formula  space group  method  maximum dynamically screened moment of a d shell in the paramagnetic state [μ_B]  largest instantaneous d-shell moment m_inst [μ_B]  quasiparticle mass enhancement 1/Z
silver nickel indium antimonide (AgNi2InSb)  P3m1, No. 156  PBEsol+DMFT  0.042  0.951  1.234